Computed values

Crystal & Theory & Remark & Reaction enthalpy at 298 K [eV] \\
\hline
reaction ScCp2Cl(g) + 8/3 SiH3Cl(g) → ScSi(s) + 1/6 SiCl4(g) + 2 CpH(g) + 3/2 SiCl2(g) + 3 H2(g) & CCSD(T) with measured sublimation enthalpies and rev-vdW-DF2's formation energy of the solid & - & 4.08 \\
the reaction Ni(EtCp)2(g) + 37 O3(g) → Ni(s) + 14 CO2(g) + 37 O2(g) + 9 H2O(g) & ωB97M-V with measured sublimation enthalpies & this method missed its lab check & -150.22 \\
reaction Rh(EtCp)(CO)2(g) + 0.4565 (CH3)3CNH2(g) → Rh(s) + 1.196 cyclo[C(CHCH3)CHCHCHCH](g) + 2 HCHO(g) + 0.4565 HCN(g) & ωB97M(2) with measured sublimation enthalpies & the same calculation in ωB97M-V missed its lab check & 3.85 \\
reaction 1/3 Al(CH3)3(g) + 1/3 [CuCl]3(g) → Cu(s) + 1/3 AlCl3(g) + CH3(g) & CCSD(T) with measured sublimation enthalpies & - & 0.75 \\
reaction Ni(EtCp)2(g) + Si2H6(g) → NiSi2(s) + 2 cyclo[C(CHCH3)CHCHCHCH](g) + 4 H2(g) & ωB97M(2) with measured sublimation enthalpies and rev-vdW-DF2's formation energy of the solid & the same calculation in ωB97M-V missed its lab check & 0.86 \\
reaction Ti(CH3)Cl3(g) + 7 SiH3Cl(g) → TiSi2(s) + 5 SiCl2(g) + 10 H2(g) + CH4(g) & CCSD(T) with measured sublimation enthalpies and rev-vdW-DF2's formation energy of the solid & - & 5.44 \\
reaction MoH2Cp2(g) + 2/3 CH3OH(g) → Mo(s) + 10/3 CH3CCH(g) + 2/3 HCHO(g) & ωB97M-V with measured sublimation enthalpies & this method missed its lab check & 4.03 \\
gas-to-solid reaction forming one MoSi$_{2}$(s) from MoF$_{5}$(g) and 13/4 SiH$_{2}$I$_{2}$(g), with 5/4 SiF$_{4}$(g) and 13/2 HI(g) as by-products & ωB97M(2) with measured sublimation enthalpies and rev-vdW-DF2's formation energy of the solid & the same calculation in ωB97M-V missed its lab check & -4.65 \\
reaction W((CH3)3CN)2(N(CH3)2)2(g) + CH3CH(CH3)OH(g) → W(s) + 2 CH3C(CH3)NH(g) + CH3C(CH3)O(g) + 2 CH3NCH2(g) + 2 CH4(g) & ωB97M-V with measured sublimation enthalpies & this method missed its lab check & 1.96 \\
Co(CO)$_{4}$(g) + 6 SiH$_{2}$I$_{2}$(g) → CoSi$_{2}$(s) + 4 SiHI$_{3}$(g) + 4 CO(g) + 4 H$_{2}$(g) & ωB97M(2) with measured sublimation enthalpies and rev-vdW-DF2's formation energy of the solid & the same calculation in ωB97M-V missed its lab check & 1.17 \\
reaction Ti(N(CH3)2)4(g) + SiH3CH3(g) → TiSi(s) + 4 CH3NCH2(g) + 3 H2(g) + CH4(g) & ωB97M(2) with measured sublimation enthalpies and rev-vdW-DF2's formation energy of the solid & the same calculation in ωB97M-V missed its lab check & 3.85 \\
the reaction 2 Ni(PF3)4(g) + 3/2 [AlCl3]2(g) + 9/2 H2(g) → Ni2Al3(s) + 8 PF3(g) + 9 HCl(g) & ωB97M(2) with measured sublimation enthalpies and rev-vdW-DF2's formation energy of the solid & the same calculation in ωB97M-V missed its lab check & 15.68 \\
reaction Ru(C2H5)Cp(CO)2(g) + 71/8 O2(g) → Ru(s) + 9 CO2(g) + 13/4 H2(g) + 7/4 H2O(g) & CCSD(T) with measured sublimation enthalpies & - & -38.48 \\
the reaction 5 MoCl4(g) + 29/3 SiH3CH3(g) → Mo5Si3(s) + 20/3 SiHCl3(g) + 67/6 H2(g) + 29/3 CH3(g) & CCSD(T) with measured sublimation enthalpies and rev-vdW-DF2's formation energy of the solid & - & -2.91 \\